formula & space group & theory & result \\
\hline
MgTe$_{6}$O$_{13}$ & R-3 & r2SCAN & mean phonon frequency (Mg) 286 cm-1; mean phonon frequency (Te) 176 cm-1; mean phonon frequency (O) 408 cm-1 \\
CoLa$_{2}$Ba$_{2}$Te$_{2}$O$_{12}$ & R-3 & r²SCAN+U & mean phonon frequency (Ba) 100 cm-1; mean phonon frequency (La) 131 cm-1; mean phonon frequency (Co) 201 cm-1; mean phonon frequency (Te) 259 cm-1; mean phonon frequency (O) 411 cm-1 \\
HgCuAgGeSe$_{4}$ & I-4 & r²SCAN+rVV10 & mean phonon frequency (Ag) 78 cm-1; mean phonon frequency (Cu) 124 cm-1; mean phonon frequency (Hg) 54 cm-1; mean phonon frequency (Ge) 189 cm-1; mean phonon frequency (Se) 151 cm-1 \\
BaGeB$_{2}$O$_{6}$ & R-3 & r2SCAN & mean phonon frequency (Ba) 98 cm-1; mean phonon frequency (Ge) 280 cm-1; mean phonon frequency (B) 903 cm-1; mean phonon frequency (O) 516 cm-1 \\
magnesium indium molybdenum oxide Mg$_{2}$InMoO$_{6}$ & P1 & r²SCAN+U & mean phonon frequency (Mg) 323 cm-1; mean phonon frequency (In) 171 cm-1; mean phonon frequency (Mo) 256 cm-1; mean phonon frequency (O) 438 cm-1 \\
Bi3InSe6 & R3m & r²SCAN+rVV10 & mean phonon frequency (Bi) 76 cm-1; mean phonon frequency (In) 101 cm-1; mean phonon frequency (Se) 125 cm-1 \\
AlGeO$_{3}$ & P-31m & r2SCAN & mean phonon frequency (Al) 434 cm-1; mean phonon frequency (Ge) 283 cm-1; mean phonon frequency (O) 520 cm-1 \\
CaCsP$_{3}$O$_{9}$ & Pnma & r2SCAN & mean phonon frequency (Cs) 58 cm-1; mean phonon frequency (Ca) 231 cm-1; mean phonon frequency (P) 633 cm-1; mean phonon frequency (O) 512 cm-1 \\
Rb2TiSi3O9 & P63/m & r2SCAN & mean phonon frequency (Rb) 83 cm-1; mean phonon frequency (Ti) 323 cm-1; mean phonon frequency (Si) 591 cm-1; mean phonon frequency (O) 494 cm-1 \\
NiSeO$_{2}$ & P1 & r²SCAN+U & mean phonon frequency (Ni) 188 cm-1; mean phonon frequency (Se) 194 cm-1; mean phonon frequency (O) 415 cm-1 \\
Pt2VS6 & P-1 & r²SCAN+rVV10 & mean phonon frequency (Pt) 148 cm-1; mean phonon frequency (V) 207 cm-1; mean phonon frequency (S) 280 cm-1 \\
NbFeRuAl intermetallic & F-43m & r2SCAN & mean phonon frequency (Nb) 211 cm-1; mean phonon frequency (Fe) 230 cm-1; mean phonon frequency (Ru) 204 cm-1; mean phonon frequency (Al) 316 cm-1 \\
calcium indium oxide CaIn$_{2}$O$_{4}$ & Fd-3m & r2SCAN & mean phonon frequency (Ca) 239 cm-1; mean phonon frequency (In) 172 cm-1; mean phonon frequency (O) 406 cm-1 \\
CsFeMo2O8 & P-3 & r²SCAN+U & mean phonon frequency (Cs) 57 cm-1; mean phonon frequency (Fe) 241 cm-1; mean phonon frequency (Mo) 297 cm-1; mean phonon frequency (O) 426 cm-1 \\
Ca$_{2}$Bi intermetallic & I4/mmm & r²SCAN+rVV10 & mean phonon frequency 121 cm-1; Debye temperature of the mean phonon frequency 232 K; widest phonon gap 0 cm-1; zero point energy 22.4 meV/atom; isochoric specific heat at 298 K 0.250 J/(g K) \\
bismuth gallium oxide BiGaO$_{3}$ & Pmc2$_{1}$ & r2SCAN & mean phonon frequency (Bi) 104 cm-1; mean phonon frequency (Ga) 237 cm-1; mean phonon frequency (O) 416 cm-1 \\